DFT results

Q: What does transition-state theory on r2SCAN+rVV10 give for a single Ti adatom on Ir(111) (remark: this method missed its lab check on barriers)?
A: The hopping rate per path in the easiest direction at 25 °C is 190000 s⁻¹, the hopping rate per path in the easiest direction at 100 °C is 5.6e+06 s⁻¹, the hopping rate per path in the easiest direction at 250 °C is 2.6e+08 s⁻¹ and the hopping rate per path in the easiest direction at 400 °C is 2.2e+09 s⁻¹.

Q: What does r2SCAN+rVV10 give for ZnO (wurtzite), Mg content 66.7% of cation sites ((0001)-oriented film at -2% epitaxial strain, biaxial, one Mg32Zn16O48 special quasirandom structure, uniform switching through the hexagonal layered (h-BN-type) phase)?
A: The switched charge density along c divided by two (Ps) is 87.8 μC/cm², the average anion displacement during polarization switching, measured against the cations is 1.281 Å and the average effective charge carried by an anion during switching is -1.97 e.

Task: estimate the r2SCAN + spin-orbit coupling + Boltzmann transport with a constant mean free path result for Ga1 Ni2 [No. 194] (r2SCAN-optimized geometry) (remark: not checked against measurements; the lattice has imaginary phonons at 295 K in one or more functionals).
Answer: three-axis average of the transverse orbital MR at a field-mean free path product of 100 T nm 0.63 %, three-axis average of the transverse orbital MR at a field-mean free path product of 1000 T nm 21 %, longitudinal orbital magnetoresistance Δρ/ρ at Bℓ = 100 T nm, averaged over three axes 0.15 % and longitudinal orbital magnetoresistance Δρ/ρ at Bℓ = 1000 T nm, averaged over three axes 4.3 %

Q: What does ωB97M-V//r2SCAN+rVV10 give for the etch step (*F)2(*O)2(*OH)GaF → the surface without it + GaF3(g) (GaF3 leaving; once the site has reacted with 3 HF) on pristine amorphous InGaZnO4 surface (1.16 nm² supercell) (remark: not checked against measurements; one patch of a glass that a learned potential made; other bonds change too; the products lie above the transition state; the saddle covers only part of the step; the saddle may be that of another motion)?
A: The activation energy is 1.54 eV and the overall activation barrier including product desorption (maximum energy increase from any state to a subsequent one) is 3.68 eV.

Q: What does r2SCAN-D4/SMD//B3LYP-D4 give for the breaking of the Si-O bond in a cluster model of SiO2, Si(OH)3-OSi(OH)3, on reaction with OH⁻ in the aqueous phase (associative attack at 1 molar etchant, with 6 more water molecules included explicitly) (remark: this method missed its lab check; the change with temperature is unreliable)?
A: The per-bond log10 TST rate (rate in s⁻¹) for 1 M etchant at T = 80 °C is 3.4.

Q: What does ωB97X-D3(BJ) give for gaseous W(NH2)2 (name: diamidotungsten) (remark: a ground state's spin is unsure)?
A: The W–N interatomic distance (central atom to ligand) is 1.977 Å and the angle between two W–N bonds is 143 °.

Q: What does transition-state theory on HSE06-D3(BJ)//r2SCAN+rVV10 give for the reaction O-H* + MoO2Cl2 → O-MoO2Cl* + HCl at a full inhibitor layer of trimethoxy(propyl)silane (bound by Si(nPr)(OMe)3 + H* → SiC5H13O2* + CH4O; 2.8 per nm²) on a-SiO2 (4.1 OH/nm²) (supercell area 1.45 nm², p_gas = 10 Pa) (remark: not checked against measurements; one patch of a glass that a learned potential made; the slab has a lower form; with estimated vibrations)?
A: The log₁₀ of the net reaction rate per surface site (s⁻¹) at 250 °C, side reactions ignored is -10.8, the log₁₀ of the net reaction rate per surface site (s⁻¹) at 400 °C, side reactions ignored is -8.7 and the log₁₀ of the net reaction rate per surface site (s⁻¹) at 550 °C, side reactions ignored is -7.3.

Task: estimate the r2SCAN+rVV10 result for P21/c Hf0.5Zr0.5O2 with 6.25% of the cations replaced by Sc, charge-balanced by O vacancies at 1.56% site concentration (epitaxially strained to the (111) plane of the polar phase at +3% biaxial strain, in its own lowest-energy orientation, single Hf15Zr15Sc2O63 SQS).
Answer: average Born effective charge of Sc 3.90 e, average Born effective charge of Hf 5.16 e, average Born effective charge of Zr 5.25 e and average Born effective charge of O -2.60 e